First-principles data

BiSbTe3 (Pmn21), sheet, 2 layers by vdW-DF-cx → valence band maximum below the vacuum level 4.94 eV
Zr2TiO6 (100) (P42/mnm, #136), 9.5 Å film by HISS → valence band maximum below the vacuum level 9.30 eV
Cu2ZnSiSSe3 (010) (Cm, #8), 11.5 Å film by r2SCAN → valence band maximum below the vacuum level 5.51 eV
Ga2Al3AsSb4 (010) (Cm, #8), 4.3 Å film by sX-LDA → valence band maximum below the vacuum level 5.63 eV
Gd2O3, film with its surfaces parallel to the (11-20) planes, about 7 Å thick by HSE06 → valence band maximum below the vacuum level 5.00 eV
Ni5O8 (100) (C2/m, #12), 4.5 Å film by PBEsol (remark: not the ground state) → valence band maximum below the vacuum level 5.76 eV
MgCd2S3, film with its surfaces parallel to the (10-10) planes, about 10 Å thick ({211} on the underlying cubic axes) by LDA → valence band maximum below the vacuum level 5.36 eV
KRhSe2 (10-10) (P-3m1, #164), 9.9 Å film by TASK → valence band maximum below the vacuum level 3.78 eV
Hg3ZnS4 (010) (Cm, #8), 10.1 Å film by HSE06 → valence band maximum below the vacuum level 6.22 eV
KLiO (001) (Cmce, #64), 9.6 Å film by WC → valence band maximum below the vacuum level 3.76 eV
CsInBr2 (C2/c), (001) surface, 10.0 Å film by r2SCAN → valence band maximum below the vacuum level 4.52 eV
KAg3Te2 (100) (C2/m, #12), 15.7 Å film by PBEsol → valence band maximum below the vacuum level 3.83 eV
RbLi2SbBr6 (11-20) (R-3, #148), 10.3 Å film by PBEsol → valence band maximum below the vacuum level 6.46 eV
Mg2SnSiP4 (100) (I-4, #82), 14.5 Å film by TASK → valence band maximum below the vacuum level 5.05 eV
MnGa2O4 (110) (C2/m, #12), 11.5 Å film by N12 (remark: not the ground state) → valence band maximum below the vacuum level 4.18 eV
HgGaTeI, Zn substituting for Ga in a sheet, 1 in 9 by HSE06 (remark: doubtful) → valence band maximum below the vacuum level 5.69 eV